First-principles data

crystal; space group; system; theory; remark; highest Γ-point phonon frequency [1/cm]
Mn2FeSn3; Cmmm; -; hybrid DFT (HSE06); "doubtful; without LO-TO splitting"; 245
Ru5Ni; P4/mmm; -; DFT (PBEsol); without LO-TO splitting; 253
SrLaAg₂As₂; P3̄m1, No. 164; at the lattice parameters of SrLaAg₂Sb₂; PET-MAD-S 1.6 (machine-learned potential); without LO-TO splitting; 117
Lu; P63/mmc; +1% biaxial strain in the (11-20) plane; DFT (PBEsol); without LO-TO splitting; 122
NiAlH6; R-3; -; PET-OMat-S (machine-learned potential); without LO-TO splitting; 1941
ordered PdSi₀.₇₅Ge₀.₂₅; Pm, No. 6; -; SevenNet-0 (machine-learned potential); "doubtful: it relaxed to a cell whose proportions differ from the given one's by over 8%; without LO-TO splitting"; 324
Ag3SO4F; P-43m; -3% uniaxial strain along [110]; SevenNet-l3i5 (machine-learned potential); without LO-TO splitting; 963
cubic MgO₂; -; under uniaxial strain of -1.5% in the [001] direction; MACE-MPA-0 (machine-learned potential); without LO-TO splitting; 766
Fe₇Ni; Im3̄m, No. 229; -; DFT (r2SCAN); without LO-TO splitting; 321
YZnSbS; R3̄m, No. 166; -; r²SCAN+D3(BJ); without LO-TO splitting; 298
NbW2Mo9; Immm; -; DFT (r2SCAN); without LO-TO splitting; 271
Cs₂PdSe₂; Immm, No. 71; at the lattice parameters of Cs₂PdS₂; DFT (r2SCAN); without LO-TO splitting; 247
orthorhombic PbBr₂; -; under 4 GPa; DFT (PBEsol); without LO-TO splitting; 156
SnGe5Si2; Cmm2; +4.5% biaxial strain in the (001) plane; DFT (LDA); without LO-TO splitting; 361
CaSb₂HfO₆; R3, No. 146; at the lattice parameters of CaSb₂TiO₆; DFT (PBEsol); without LO-TO splitting; 698
CsYCdI₆; P312, No. 149; -; PET-OMAD-S+D3(BJ) (machine-learned potential); "doubtful: it relaxed to a cell whose proportions differ from the given one's by over 8%; without LO-TO splitting"; 176
antiperovskite Ni₃ZnC; -; ε_biax = +1.6% in the (001) plane; hybrid DFT (HSE06); without LO-TO splitting; 607
Ba2PbGeO6; P21; -; DFT (r2SCAN); without LO-TO splitting; 781
KAgAsCl6; C2; -; SevenNet-l3i5 (machine-learned potential); without LO-TO splitting; 249
CsICl2; P63/mmc; -; DFT (PBEsol); without LO-TO splitting; 281
Tl2CdZnF6; P4/mmm; -; DFT (PBEsol); without LO-TO splitting; 481
Ti₂NbC₂Si; P6₃mc, No. 186; -; PET-OMAD-S (machine-learned potential); without LO-TO splitting; 650
gamma-CsPbI3; Pnma; -0.5% biaxial strain in the (001) plane; hybrid DFT (HSE06); without LO-TO splitting; 115
InGaAsSb; P2₁/m, No. 11; -; DFT (r2SCAN); without LO-TO splitting; 217
LaNaOSe; P4/nmm, No. 129; -; SevenNet-l3i5 (machine-learned potential); without LO-TO splitting; 463
FeAuF₆; R3̄, No. 148; ε_biax = +1.6% in the (101̄0) plane; MACE-MPA-0 (machine-learned potential); without LO-TO splitting; 614
BSeCl; Amm2, No. 38; -; rVV10; without LO-TO splitting; 944
MgHfF6; Fm-3m; -; DFT (r2SCAN); without LO-TO splitting; 668
KSnH; Ama2; -3% biaxial strain in the (001) plane; PET-OMAD-S (machine-learned potential); without LO-TO splitting; 1464
In2AlGaN2Sb2; Pm; -; hybrid DFT (HSE06); without LO-TO splitting; 833
Ca2OBrI; C2/m; -; SevenNet-l3i5 (machine-learned potential); without LO-TO splitting; 498
AlCu; P6/mmm, No. 191; -; DFT (PBEsol); "doubtful: the k-mesh, or the interpolation on it, may be too coarse; without LO-TO splitting"; 362